Computed values

crystal & symmetry & system & method & result \\
\hline
SnZrHfTe6 & P3m1 & - & DFT (LDA) & density of states N(E) averaged over approximately E$_{F}$ ± 0.2 eV 0.315 states/eV per atom \\
Ti$_{2}$Pd$_{3}$NiGe$_{3}$ & Amm2, no. 38 & - & LAK & density of states N(E) averaged over approximately E$_{F}$ ± 0.2 eV 0.841 states/eV per atom \\
Hf$_{6}$RhSn$_{2}$ & P$\bar{6}$2m, no. 189 & - & mTASK & density of states N(E) averaged over approximately E$_{F}$ ± 0.2 eV 0.585 states/eV per atom \\
TiNbN2 & P4/mmm & -0.8% biaxial strain in the (001) plane & DFT-HSE06 & density of states N(E) averaged over approximately E$_{F}$ ± 0.2 eV 0.317 states/eV per atom; mean Fermi speed 11.23 10⁵ m/s; half-trace of the in-plane stress tensor (compression negative) -7.105 GPa \\